Computed values

* intermetallic Ta2Co [I4/mcm]: DFT-PBEsol c33 398.3 GPa, c44 79.79 GPa, Poisson's ratio (Voigt–Reuss–Hill average) 0.343, longitudinal acoustic velocity (polycrystalline average) 4.778 km s⁻¹, polycrystalline transverse sound velocity 2.333 km s⁻¹, Debye temperature ΘD from the average sound velocity 316.1 K
* TaZr2TiN4 [P4/mmm]: DFT-r2SCAN c33 588.4 GPa, c44 133.6 GPa, Poisson's ratio (Voigt–Reuss–Hill average) 0.259, longitudinal acoustic velocity (polycrystalline average) 7.647 km s⁻¹, polycrystalline transverse sound velocity 4.361 km s⁻¹, Debye temperature ΘD from the average sound velocity 646.9 K
* SSeZn2 [P3m1]: DFT-PBEsol c33 136.4 GPa, c44 25.40 GPa, Poisson's ratio (Voigt–Reuss–Hill average) 0.311, longitudinal acoustic velocity (polycrystalline average) 4.814 km s⁻¹, polycrystalline transverse sound velocity 2.521 km s⁻¹, Debye temperature ΘD from the average sound velocity 305.3 K
* CN2NbW2 [P-6m2]: DFT-PBEsol c33 857.7 GPa, c44 230.4 GPa, direction-averaged Drude plasma frequency 4.610 eV, intraband plasma frequency ωp (E ∥ ab) 4.726 eV, intraband plasma frequency ωp (E ∥ c) 4.368 eV, orientationally averaged ρλ figure of merit 12.39 10⁻¹⁶ Ω m²
* scandium indium nitride (ScInN2) [P4/mmm]: DFT-PBEsol c33 311.0 GPa, c44 129.2 GPa, Poisson's ratio (Voigt–Reuss–Hill average) 0.242, longitudinal acoustic velocity (polycrystalline average) 7.379 km s⁻¹, polycrystalline transverse sound velocity 4.302 km s⁻¹, Debye temperature ΘD from the average sound velocity 621.6 K
* Ta2RhAl5 [P4/mmm]: DFT-PBEsol c33 234.7 GPa, c44 90.10 GPa, Poisson's ratio (Voigt–Reuss–Hill average) 0.279, longitudinal acoustic velocity (polycrystalline average) 5.656 km s⁻¹, polycrystalline transverse sound velocity 3.131 km s⁻¹, Debye temperature ΘD from the average sound velocity 416.6 K
* TlSe-type TlInTe2 [I4/mcm]: DFT-PBEsol c33 62.28 GPa, c44 16.98 GPa, Poisson's ratio (Voigt–Reuss–Hill average) 0.256, longitudinal acoustic velocity (polycrystalline average) 2.513 km s⁻¹, polycrystalline transverse sound velocity 1.439 km s⁻¹, Debye temperature ΘD from the average sound velocity 150.7 K; vs experiment: Debye temperature = 148 K (TlSe type)
* intermetallic NbRuPtTi [P4mm]: DFT-PBEsol c33 339.0 GPa, c44 85.70 GPa, direction-averaged Drude plasma frequency 3.865 eV, intraband plasma frequency ωp (E ∥ ab) 4.458 eV, intraband plasma frequency ωp (E ∥ c) 2.254 eV, orientationally averaged ρλ figure of merit 18.34 10⁻¹⁶ Ω m²